merenskyite (PdTe2) | TPSS | density of states N(E) averaged over approximately EF ± 0.2 eV: 0.488 states/eV per atom
GeSi3O8 (space group C2/m), -2.4% biaxial strain in the (001) plane | SevenNet-0 (machine-learned potential) | mean atomic volume: 8 Å³/atom
monoclinic intermetallic WCrGa8 (space group C2/m, No. 12) | GGA-PBEsol | net magnetization: 0.2 Bohr magnetons per atom
TaSe2, sheet | GGA-PBEsol | average nearest-neighbor distance ⟨dNN⟩: 2.587 Å | vertical height h between the lowest and highest atoms: 3.340 Å | a-axis length: 3.422 Å | mean bond length between the Ta site and its 6 nearest neighbours: 2.587 Å